DFT results

With PBEsol+D3(BJ), we obtain for Ba₄Sr₄SiGe₃ (space group P4̄3m, cubic) a calculated E_gap of 0.2 eV. With PBEsol+DMFT, we obtain for RhPS (space group P2₁3, cubic) a calculated E_gap of 1.8 eV. Calculations on KRhSe₂ (potassium rhodium selenide) (space group P3̄m1, trigonal) with TASK yield a calculated E_gap of 1.4 eV. Calculations on a (101̄1)-oriented surface of hexalithium uranate (space group R3̄m, rhombohedral) (15.5 Å thick layer) with rVV10+SOC yield a calculated E_gap of 1.9 eV. With r2SCAN+SOC, we obtain for Sr₄Pd₈Bi₃Sb (strontium palladium bismuth antimonide) (space group Fmm2, orthorhombic) a calculated E_gap of 0.0 eV. With HSE12, we obtain for the (110) surface of AgCu3 (space group P4/mmm) (9.5 Å film) a calculated E_gap of 0.0 eV. Calculations on a (110)-oriented slab of intermetallic RuPt₃ (≈10-Å-thick layer, film plane {100} in the underlying cubic frame, outermost Pt exchanged for Au) with PBEsol yield a calculated E_gap of 0.0 eV. With r2SCAN+SOC, we obtain for a (110)-oriented surface of intermetallic Ti₂W (space group I4/mmm, tetragonal) (11.3 Å thick layer) a calculated E_gap of 0.0 eV. With HSE06, we obtain for a (010)-oriented surface of ordered AgCl₀.₅Br₀.₅ (space group Fmm2, orthorhombic) (17.7 Å thick layer) a calculated E_gap of 3.0 eV. With PBEsol, we obtain for a (001)-oriented surface of scheelite rubidium perrhenate (16.2 Å thick layer) a calculated E_gap of 4.3 eV. Calculations on a (101̄0)-oriented surface of MgZn₂F₆ (magnesium zinc fluoride) (space group P3̄1m, trigonal) (13.3 Å thick layer) with vdW-DF3-opt2 yield a calculated E_gap of 4.3 eV. With r2SCAN, we obtain for intermetallic TaCoNi (space group I4mm, tetragonal) a calculated E_gap of 0.0 eV. With HSE06, we obtain for a (100)-oriented surface of MgCuZn₂Se₄ (magnesium copper zinc selenide) (space group I4̄2m, tetragonal) (8.4 Å thick layer) a calculated E_gap of 0.0 eV. Calculations on intermetallic CaMgPt₂Al₂ (space group P3̄m1, trigonal) with PBEsol yield a calculated E_gap of 0.0 eV. With vdW-DF, we obtain for AuAsO₄ (space group I4̄, tetragonal) a calculated E_gap of 1.6 eV. With r2SCAN, we obtain for a (010)-oriented surface of La₈Al₂Ge (lanthanum aluminum germanide) (space group C2/m, monoclinic) (7.8 Å thick layer) a calculated E_gap of 0.0 eV. With r2SCAN, we obtain for the (11-20) surface of Fe3Ni5 (space group R3m) (3.7 Å film) a calculated E_gap of 0.0 eV. Calculations on a (100)-oriented surface of intermetallic Ti₄Fe (space group I4/m, tetragonal) (14.1 Å thick layer) with HISS yield a calculated E_gap of 0.0 eV. With sX-LDA, we obtain for the (11-20) surface of In2GaNSb2 (space group P3m1) (4.1 Å film) a calculated E_gap of 1.7 eV. With HSEsol, we obtain for Ba₄Sn₃TeS₁₂ (space group Pm, monoclinic) a calculated E_gap of 1.3 eV. Calculations on K₄ZnSb₂ (potassium zinc antimonide) (space group R3̄m, rhombohedral) with HSE12 yield a calculated E_gap of 1.6 eV. Calculations on a (0001)-oriented surface of K₂Na₂HgAs₂ (potassium sodium mercury arsenide) (space group R3̄m, rhombohedral) (9.4 Å thick layer) with LDA yield a calculated E_gap of 0.7 eV. With HSE06, we obtain for the (010) surface of ZrPtGe (space group Pnma) (5.9 Å film) a calculated E_gap of 0.0 eV. With HSE06, we obtain for the (10-10) surface of MgZrAl (space group P-62m) (13.6 Å film) a calculated E_gap of 0.0 eV.